interstitial H near the interface of SiO2 on Si(001) under 1.5% biaxial compression, 5.7 Å into the amorphous SiO2 from interface 1, bonded to 1 O at charge +1, bonded to 1 Si at charge -1
functional: hybrid DFT (HSE06)
remark: one site in one model; this method missed its lab check
A_iso(1H) of the atom with the highest spin population, q = 0: 1467.6 MHz